Q: What does r2SCAN+SOC give for La5In3 (I4/mcm)?
A: The calculated bandgap is 0.0 eV.

Q: What does optPBE-vdW give for the point defect Li(Al) in hcp Al (x_Li = 6.25%)?
A: The average DOS within approximately ±0.4 eV of the Fermi level is 0.444 states/eV per atom.

Task: estimate the HSE result for the point defect W(Cr) in Al₂GaCr (I4/mmm) (1-in-8 replacement).
Answer: average DOS within approximately ±0.4 eV of the Fermi level 0.222 states/eV per atom, spin polarisation near the Fermi level -5.27 %, total spin magnetic moment of the cell 1.338 μ_B and maximum atom-resolved spin moment 3.519 μ_B

Q: What does vdW-DF-cx give for a neutral Ga vacancy in Sc4Rh2PtGa (R-3m) (32-atom cell, from the pure elements) (remark: doubtful: it includes the strain energy of another functional's geometry)?
A: The E_form is 1.5 eV.